Relaxed structures from a DFT study of the aqueous equilibrium [RuBr(H2O)5]²⁺ + Br⁻ ⇌ [RuBr2(H2O)4]⁺ + H2O

They can include metastable forms and fragments. Learned potentials proposed many of the starting structures.

A dissolved species (2 Br, 8 H, 4 O and 1 Ru atoms, charge +1, doublet), relaxed in B3LYP-D4 in a continuum of water:
15
pbc="F F F"
Ru 0.321 0.282 0.007
Br 2.564 0.621 -0.948
Br 0.245 2.433 1.21
O 1.058 -0.715 1.71
O -0.544 1.134 -1.713
O 0.211 -1.598 -0.959
O -1.612 -0.215 0.708
H 1.885 -1.206 1.557
H 1.245 -0.128 2.464
H -0.994 1.982 -1.551
H 0.109 1.322 -2.412
H -0.274 -1.596 -1.803
H -0.185 -2.303 -0.417
H -2.341 0.39 0.486
H -1.686 -0.403 1.661

A dissolved species (2 Br, 8 H, 4 O and 1 Ru atoms, charge +1, doublet), relaxed in B3LYP-D4 in a continuum of water:
15
pbc="F F F"
Ru -0.055 0.029 0.064
Br 2.168 0.336 1.194
Br -2.267 -0.285 -1.084
O 0.046 2.01 -0.611
O -0.218 -1.918 0.826
O -1.021 0.688 1.757
O 0.914 -0.633 -1.627
H 0.925 2.417 -0.511
H -0.199 2.13 -1.546
H -0.723 -2.536 0.269
H 0.631 -2.356 1.013
H -1.269 0.003 2.404
H -0.605 1.415 2.253
H 1.18 0.051 -2.269
H 0.493 -1.35 -2.133

A dissolved species (2 Br, 8 H, 4 O and 1 Ru atoms, charge +1, doublet), relaxed in B3LYP-D4 in a continuum of water:
15
pbc="F F F"
Ru 0.099 0.044 0.06
Br -0.316 -2.309 -0.723
Br 0.498 2.401 0.826
O -1.927 0.398 0.097
O 2.13 -0.288 0.044
O 0.242 0.719 -1.92
O 0.063 -0.642 2.042
H -2.322 0.75 -0.721
H 2.447 -1.145 0.381
H 0.148 1.684 -2.009
H -0.324 -0.016 2.679
H -2.502 -0.325 0.407
H 2.591 -0.12 -0.797
H -0.418 -1.479 2.168
H -0.408 0.33 -2.533

A dissolved species with 12 outer waters (2 Br, 32 H, 16 O and 1 Ru atoms, charge +1, doublet), relaxed in B3LYP-D4 in a continuum of water:
51
pbc="F F F"
Ru 1.793 0.57 -0.717
Br 3.764 0.455 -2.251
Br 2.567 2.74 0.351
O 2.748 -0.504 0.725
O 0.721 1.616 -2.141
O 1.155 -1.295 -1.54
O 0.01 0.6 0.413
H 2.753 -1.51 0.666
H 2.599 -0.241 1.669
H 0.031 2.267 -1.795
H 0.256 1.022 -2.777
H 0.524 -1.146 -2.288
H 0.666 -1.845 -0.857
H -0.22 1.49 0.813
H -0.036 -0.053 1.166
O 2.767 -3.141 0.589
H 3.029 -3.293 -0.35
H 1.804 -3.306 0.581
O -3.625 2.184 -1.706
H -4.326 2.499 -1.113
H -4.007 2.233 -2.597
O -0.047 -2.803 0.3
H -0.981 -2.909 -0.01
H -0.105 -2.27 1.121
O -2.6 -2.805 -0.693
H -3.294 -2.961 -0.035
H -2.607 -1.83 -0.853
O -0.563 2.979 1.424
H 0.341 3.304 1.582
H -1.019 2.945 2.303
O -2.215 -0.146 -1.193
H -1.469 0.15 -0.626
H -2.791 0.641 -1.313
O -1.861 2.829 3.817
H -2.664 2.289 3.741
H -1.331 2.381 4.495
O -0.072 -1.072 2.489
H -0.834 -0.956 3.077
H 0.708 -0.708 2.965
O -1.088 3.325 -1.288
H -1.015 3.312 -0.309
H -1.985 2.97 -1.475
O -0.619 -0.404 -3.342
H -1.369 -0.364 -2.694
H -0.974 -0.713 -4.189
O 3.119 -3.224 -2.164
H 2.474 -2.483 -2.126
H 2.617 -3.97 -2.526
O 2.239 0.166 3.293
H 2.867 -0.14 3.967
H 2.166 1.126 3.421
